Simulation summary

## tetragonal Ir4CuAl5(110) slab (space group No. 123), slab thickness = 8.4 Å
DFT-r2SCAN results
mean nearest-neighbour distance: 2.535 angstrom
slab thickness between the outermost nuclei: 6.588 angstrom
shortest interatomic distance d_min: 2.494 angstrom

## orthorhombic Cu2In(001) slab (space group No. 63), slab thickness = 8.5 Å
DFT-r2SCAN results
mean nearest-neighbour distance: 2.576 angstrom
slab thickness between the outermost nuclei: 7.087 angstrom
shortest interatomic distance d_min: 2.498 angstrom

## PdCu8, thin (100)-oriented layer, slab thickness ca. 12 Å, Miller indices {110} in the underlying cubic lattice, Zn substitution at the outermost Cu positions
DFT-PBEsol results
mean nearest-neighbour distance: 2.497 angstrom
vertical height h between the lowest and highest atoms: 10.18 angstrom
distance from a substituted site to the nearest host atom in the film: 2.517 angstrom

## tetragonal GdZnSn2(101) slab (space group No. 129), slab thickness = 11.9 Å
DFT-PBEsol results
mean nearest-neighbour distance: 2.878 angstrom
slab thickness between the outermost nuclei: 11.30 angstrom
shortest interatomic distance d_min: 2.603 angstrom

## tetragonal YAgS2(001) slab (space group No. 113), slab thickness = 8.2 Å
DFT-HSE06 results
mean nearest-neighbour distance: 2.598 angstrom
slab thickness between the outermost nuclei: 6.389 angstrom
shortest interatomic distance d_min: 2.580 angstrom

## trigonal ZrRh3Zn2(10-10) slab (space group No. 164), slab thickness = 11.3 Å
DFT-r2SCAN results
mean nearest-neighbour distance: 2.578 angstrom
slab thickness between the outermost nuclei: 10.01 angstrom
shortest interatomic distance d_min: 2.475 angstrom

## monoclinic Ag5Al6(001) slab (space group No. 12), slab thickness = 13.3 Å
DFT-r2SCAN results
mean nearest-neighbour distance: 2.777 angstrom
slab thickness between the outermost nuclei: 12.38 angstrom
shortest interatomic distance d_min: 2.768 angstrom

## rhombohedral Ag3Al4(0001) slab (space group No. 166), slab thickness = 15.2 Å
DFT-r2SCAN results
mean nearest-neighbour distance: 2.752 angstrom
slab thickness between the outermost nuclei: 13.17 angstrom
shortest interatomic distance d_min: 2.727 angstrom

## YSi2, (110) film, about 8 Å thick, with La for the outermost Y
DFT-PBEsol results
mean nearest-neighbour distance: 2.549 angstrom
vertical height h between the lowest and highest atoms: 6.957 angstrom
distance from a substituted site to the nearest host atom in the film: 2.920 angstrom

## hexagonal Nb2CoAl3(10-10) slab (space group No. 194), slab thickness = 8.9 Å
DFT-r2SCAN results
mean nearest-neighbour distance: 2.559 angstrom
slab thickness between the outermost nuclei: 7.476 angstrom
shortest interatomic distance d_min: 2.403 angstrom

## hexagonal platinum (Pt) (space group No. 194), (10-10) surface, slab thickness = 9.5 Å
DFT-r2SCAN results
mean nearest-neighbour distance: 2.709 angstrom
slab thickness between the outermost nuclei: 7.090 angstrom
shortest interatomic distance d_min: 2.709 angstrom

## Rh3Ni (space group Pm-3m), (111) surface, 6.4 Å film
DFT-PBEsol results
mean nearest-neighbour distance: 2.580 angstrom
slab thickness between the outermost nuclei: 4.202 angstrom
shortest interatomic distance d_min: 2.569 angstrom

## Pt3TiTeSe7 (space group Cm), sheet, 2 layers
r2SCAN+D3(BJ) results
mean nearest-neighbour distance: 2.495 angstrom
vertical height h between the lowest and highest atoms: 9.106 angstrom
average spacing between adjacent layers: 5.930 angstrom

## hexagonal SrCuP(11-20) slab (space group No. 187), slab thickness = 6.1 Å
DFT-r2SCAN results
mean nearest-neighbour distance: 2.486 angstrom
slab thickness between the outermost nuclei: 4.268 angstrom
shortest interatomic distance d_min: 2.229 angstrom

## monoclinic UPb2TeO8(001) slab (space group No. 14), slab thickness = 11.9 Å
DFT-HSE06 results
mean nearest-neighbour distance: 1.957 angstrom
slab thickness between the outermost nuclei: 11.52 angstrom
shortest interatomic distance d_min: 1.791 angstrom

## CsZnInP2 (space group C2/m), (010) surface, 6.2 Å film
DFT-HSE06 results
mean nearest-neighbour distance: 2.653 angstrom
slab thickness between the outermost nuclei: 5.315 angstrom
shortest interatomic distance d_min: 2.283 angstrom

## GaSnBi, thin (110)-oriented layer, approximately 12 Å thick, with Al on the outermost Ga sites
DFT-PBEsol results
mean nearest-neighbour distance: 2.977 angstrom
vertical height h between the lowest and highest atoms: 9.690 angstrom
distance from a substituted site to the nearest host atom in the film: 2.895 angstrom

## orthorhombic BaCaZnAs2(110) slab (space group No. 36), slab thickness = 8.4 Å
DFT-HSE06 results
mean nearest-neighbour distance: 2.669 angstrom
slab thickness between the outermost nuclei: 7.877 angstrom
shortest interatomic distance d_min: 2.384 angstrom

## hexagonal Ti3Ir2Zn3(10-10) slab (space group No. 189), slab thickness = 18.1 Å
DFT-r2SCAN results
mean nearest-neighbour distance: 2.586 angstrom
slab thickness between the outermost nuclei: 16.40 angstrom
shortest interatomic distance d_min: 2.452 angstrom

## tetragonal BaSr3Pd(100) slab (space group No. 107), slab thickness = 12.1 Å
DFT-r2SCAN results
mean nearest-neighbour distance: 3.009 angstrom
slab thickness between the outermost nuclei: 9.657 angstrom
shortest interatomic distance d_min: 2.969 angstrom

## Pd4Te (space group Fdd2), (010) surface, 6.6 Å film
DFT-PBEsol results
mean nearest-neighbour distance: 2.669 angstrom
slab thickness between the outermost nuclei: 5.566 angstrom
shortest interatomic distance d_min: 2.650 angstrom

## In2TeMoO8 (space group Cmmm), (010) surface, 10.4 Å film
DFT-r2SCAN results
mean nearest-neighbour distance: 1.986 angstrom
slab thickness between the outermost nuclei: 9.274 angstrom
shortest interatomic distance d_min: 1.859 angstrom

## monoclinic AgBi2Se3Cl(010) slab (space group No. 11), slab thickness = 4.1 Å
DFT-PBEsol results
mean nearest-neighbour distance: 2.600 angstrom
slab thickness between the outermost nuclei: 3.260 angstrom
shortest interatomic distance d_min: 2.557 angstrom

## TiPdZnAl (space group F-43m), (110) surface, 4.4 Å film
DFT-r2SCAN results
mean nearest-neighbour distance: 2.559 angstrom
slab thickness between the outermost nuclei: 2.988 angstrom
shortest interatomic distance d_min: 2.466 angstrom

## tetragonal MgTi2Mo(110) slab (space group No. 123), slab thickness = 9.1 Å
DFT-r2SCAN results
mean nearest-neighbour distance: 2.668 angstrom
slab thickness between the outermost nuclei: 7.003 angstrom
shortest interatomic distance d_min: 2.543 angstrom

## hexagonal MoRu4Co(11-20) slab (space group No. 187), slab thickness = 5.4 Å
DFT-r2SCAN results
mean nearest-neighbour distance: 2.507 angstrom
slab thickness between the outermost nuclei: 4.059 angstrom
shortest interatomic distance d_min: 2.406 angstrom

## AgSn5Sb4 (space group I4/mmm), (100) surface, 9.0 Å film
DFT-r2SCAN results
mean nearest-neighbour distance: 2.945 angstrom
slab thickness between the outermost nuclei: 6.422 angstrom
shortest interatomic distance d_min: 2.765 angstrom

## hexagonal WCoGe(10-10) slab (space group No. 189), slab thickness = 5.2 Å
DFT-r2SCAN results
mean nearest-neighbour distance: 2.454 angstrom
slab thickness between the outermost nuclei: 4.059 angstrom
shortest interatomic distance d_min: 2.402 angstrom

## tetragonal Hf5RuRh4(110) slab (space group No. 123), slab thickness = 9.3 Å
DFT-r2SCAN results
mean nearest-neighbour distance: 2.699 angstrom
slab thickness between the outermost nuclei: 7.076 angstrom
shortest interatomic distance d_min: 2.595 angstrom

## orthorhombic ZrPtSi2(001) slab (space group No. 63), slab thickness = 3.9 Å
DFT-r2SCAN results
mean nearest-neighbour distance: 2.480 angstrom
slab thickness between the outermost nuclei: 2.349 angstrom
shortest interatomic distance d_min: 2.377 angstrom

## hexagonal lanthanum platinum bismuthide (LaPtBi) (space group No. 186), (11-20) surface, slab thickness = 9.4 Å
DFT-r2SCAN results
mean nearest-neighbour distance: 2.815 angstrom
slab thickness between the outermost nuclei: 8.116 angstrom
shortest interatomic distance d_min: 2.770 angstrom

## TiCo3 (space group R-3m), (0001) surface, 18.4 Å film
DFT-r2SCAN results
remark: doubtful
mean nearest-neighbour distance: 2.472 angstrom
slab thickness between the outermost nuclei: 16.84 angstrom
shortest interatomic distance d_min: 2.411 angstrom